Crystal & Symmetry & Case & Method & Remark & Result \\
\hline
ordered CuBS1.5Se0.5 & Pc, no. 7 & - & HSE06 & - & calculated lowest direct bandgap 2.566 eV; median optical transition energy 6.653 eV \\
InSH & Pm, no. 6 & +2% [001] uniaxial strain & TPSSh & - & calculated lowest direct bandgap 2.371 eV \\
Cu4P3S4 & P-1, no. 2 & - & B1WC & - & calculated lowest direct bandgap 2.229 eV \\
SrHOBr & C2/m, no. 12 & - & GGA-PBEsol & - & calculated lowest direct bandgap 4.274 eV \\
V4Co5Sb5 & I-4 & +2% biaxial strain in the (100) plane & TASK & - & calculated lowest direct bandgap 1.160 eV \\
AsCl5 & C2/m & at 2 GPa & evGW0@r²SCAN & - & calculated lowest direct bandgap 3.361 eV \\
HgAu2SiS3Se & Cm, no. 8 & - & evGW0@r²SCAN & - & calculated lowest direct bandgap 1.086 eV \\
TaNa3F8 & C2/c, no. 15 & - & HSE06 & - & calculated lowest direct bandgap 6.703 eV \\
ordered Ta1.5Nb0.5O5 & P1, no. 1 & +1.5% [100] uniaxial strain & evGW0@r²SCAN & - & calculated lowest direct bandgap 4.857 eV \\
ordered TaSe4I0.5Cl0.5 & P1, no. 1 & - & HSE06+D3(BJ) & doubtful: the cells may differ in a second way, such as a distortion that only some of them made, so their differences needn't come from the stated change & calculated lowest direct bandgap 0.491 eV \\
NaC & I4_1/acd, no. 142 & - & GGA-PBEsol & - & calculated lowest direct bandgap 3.393 eV \\
Cl & Pbca, no. 61 & pressure: 6 GPa & HSE06+D3 & - & calculated lowest direct bandgap 3.485 eV; harmonic average of the effective mass of holes over crystal directions 1.786 m₀ \\
In3GaPAs3 & Cm & +2% biaxial strain in the (001) plane & HSEsol & - & calculated lowest direct bandgap 0.290 eV \\
PbHgZn2Te4 & P3m1 & - & r²SCAN+D3(BJ) & - & calculated lowest direct bandgap 1.259 eV \\
Al3InBP5 & R3m, no. 160 & cell parameters taken from InAl3BAs5 & r²SCAN & - & calculated lowest direct bandgap 0.440 eV \\
Ga8P2As4BiSb & I-42m, no. 121 & - & mBEEF & - & calculated lowest direct bandgap 0.275 eV \\